| formula | system | method | remark | result |
|---|---|---|---|---|
| gas-phase dissociation BMe2Br⁻ → BMeBr + CH3⁻ | - | ωB97M-V//ωB97X-D3(BJ) | not checked against measurements; the ion is at best metastable | 0 K dissociation energy 4.20 eV |
| low-density a-InGaZnO4 (ρ = 4.75 g/cm³) | Ga atom (bonded to 4 O; 3.70 Å from the defect) at interstitial H (charge -1; as a hydroxyl; nearest metals Zn at 2.5 Å, Zn at 2.5 Å, Zn at 3.2 Å, Ga at 3.6 Å and In at 3.6 Å) | r²SCAN | not checked against measurements; a learned potential made the glass; metals trap two of the electrons, and in HSE06 such forms are almost never as stable as charge +1; without the cell's charged background, about 0.2 eV higher per unit of positive charge; with the core hole its sign may differ | initial-state Ga 1s core-level shift (CLS) from the mean Ga binding energy in the defect-free film -0.01 eV; Ga 1s binding energy shift in the initial-state approximation, relative to the same atom without the defect -0.15 eV |
| atomic N adsorbed on bare NiAl(110) | coverage 1.08 per nm² | rev-vdW-DF2 | a bond of the surface opens | shortest N_ads–Ni_surf bond distance 1.88 Å |
| rutile SnO2 | P atom occupying a Sn lattice site (P_{Sn}) | r2SCAN with HSE06 band edges + a hydrogenic model with r2SCAN's band mass | the host's gap may be too narrow; this method missed its lab check | (+/0) level relative to the valence band maximum 2.83 eV; (+/0) level's depth below the conduction band minimum 0.02 eV |